Compound; Symmetry; Case; Method; Remark; Result
Hf3S5Se; R3, No. 146; two-dimensional structure, 1L; DFT-PBEsol; -; valence band maximum below the vacuum level 6.21 eV
TiCoNiSi2; I-4m2; -; DFT (LDA); -; calculated band gap 0.00 eV
NiFe; C2/m, No. 12; (001)-oriented surface, film thickness 12.8 Å; DFT (r2SCAN); doubtful: it includes the strain energy of another functional's geometry; γ_surf 2.46 J m⁻²
ordered W0.5Mo0.5Ge0.5Si1.5; Amm2, No. 38; (010)-oriented surface, film thickness 6.8 Å; DFT (r2SCAN); -; γ_surf 2.20 J m⁻²
Ta3NbC4; P4/mmm; (110) surface, 11.2 Å film; DFT-PBE; -; "mean nearest-neighbor separation 2.181 Å; slab thickness d between the centres of the outermost atoms 9.167 Å; minimum distance between any two atoms 2.105 Å"
Au2CdHfSn2; R3m, No. 160; -; DFT-PBE; -; "cell parameter a 4.597 Å; c-axis lattice parameter 23.23 Å"
VNbN2; P3m1, No. 156; -; DFT-PBEsol; -; calculated band gap 0.00 eV
LaY3Al8; P-4m2, No. 115; -; DFT-PBEsol; -; density of states within about 0.4 eV of the Fermi energy 0.534 states/eV per atom